DFT results

r²SCAN+D3(BJ) gives Al₃GaP₂Sb₂ (P4̄m2, tetragonal) ((001) in-plane biaxial strain of +3%, no out-of-plane cell relaxation) a direction-averaged hole mass m_h (harmonic mean) of 0.226 mₑ, a strain energy per atom of 21.32 meV per atom and an avg. in-plane stress (+ = tension) of 4.402 GPa.
GGA-PBE predicts that FeCs₃F₆ (Fm3̄m, cubic) has a net magnetization of 0.50 μB per atom.
GGA-PBE gives CuNi (P4/nmm, tetragonal) (remark: doubtful) a net magnetization of 0.18 μB per atom.
GGA-PBEsol gives tetragonal TiPbO₃ (P4mm, tetragonal) (+3% biaxial strain parallel to (001)) a strain energy per atom of 13.02 meV per atom.